r2SCAN predicts that Ca2NpIr3 (space group R-3m) has a reflectivity (450 nm) of 52 %, a reflectivity (550 nm) of 52 %, a reflectivity (633 nm) of 50 % and a reflectivity (650 nm) of 51 %.